Y6GeTe3Se2 (space group C2/m) was studied in MACE-MPA-0 (machine-learned potential), where its E_form equals -1.50 eV per atom.

Within mBEEF, ZnH12TeO9 (space group R3) (at 3 GPa) is found to have a theoretical E_g^dir of 5.003 eV.